HSE12s run on Lu₃YO [#221], at 0.5 GPa finished: cell volume per atom = 23.3 Å³/atom